Calculated properties

- In2GaTe3 (#164), Te_{Ga}⁰, 24-atom cell: LAK (remark: doubtful) density of states within about 0.4 eV of the Fermi energy 0.418 states/eV per atom
- SrMg2Ir4Si4 (#121): GGA-PBEsol density of states within about 0.4 eV of the Fermi energy 0.381 states/eV per atom
- TaWO4 (#8), Va_{W}⁰, 36-atom cell: rVV10 density of states within about 0.4 eV of the Fermi energy 0.296 states/eV per atom
- Ca2Pt2Ga (P-1), Al substituting for Ga, 1 in 6: r²SCAN density of states within about 0.4 eV of the Fermi energy 0.330 states/eV per atom
- ordered Ta0.5Nb0.5N (#150), F_{N} (next to 2 Nb and 3 Ta), 1 in 18: r²SCAN density of states within about 0.4 eV of the Fermi energy 0.239 states/eV per atom
- Ba3In2Bi4 (#12): r²SCAN density of states within about 0.4 eV of the Fermi energy 0.229 states/eV per atom
- pentaniobium trisilicide (Nb5Si3) (#140), Sc_{Nb} (site 3 of 3), 5% Sc: r²SCAN density of states within about 0.4 eV of the Fermi energy 0.351 states/eV per atom
- ScAg8 (#139), Sc_{i}⁰, 27-atom cell: r2SCAN+SOC density of states within about 0.4 eV of the Fermi energy 0.484 states/eV per atom
- AuAs2F12 (#2), Cl_{F} (site 5 of 6), 1 in 24: r2SCAN+D4 density of states within about 0.4 eV of the Fermi energy 0.153 states/eV per atom
- La8RuIrPt2 (#10): SOGGA density of states within about 0.4 eV of the Fermi energy 0.992 states/eV per atom
- V4GaC2 (#63), In_{Ga}, 1 in 6: optPBE-vdW density of states within about 0.4 eV of the Fermi energy 0.669 states/eV per atom
- LaRhGa6 (P4/mmm): rev-vdW-DF2 density of states within about 0.4 eV of the Fermi energy 0.321 states/eV per atom
- NbRh (#51): r2SCAN+SOC density of states within about 0.4 eV of the Fermi energy 0.866 states/eV per atom
- YAl (#221): WC density of states within about 0.4 eV of the Fermi energy 0.457 states/eV per atom
- SrScAs (#139): r2SCAN+SOC density of states within about 0.4 eV of the Fermi energy 0.976 states/eV per atom
- Ba2Au4Ga3Sn (#115), Va_{Ga}⁰ (4-fold site), 30-atom cell: r²SCAN density of states within about 0.4 eV of the Fermi energy 0.456 states/eV per atom